{"formula": "Lu on W's site in free-standing monolayer 2H-WSe2", "xc": "rev-vdW-DF2", "remark": "a lower bound, as the guest's own compounds aren't counted; not checked against measurements", "E_f(q = 0), W-rich, μ_Lu = μ(hcp Lu) [eV]": -0.03, "E_f(q = 0), Se-rich, μ_Lu = μ(hcp Lu) [eV]": -1.51}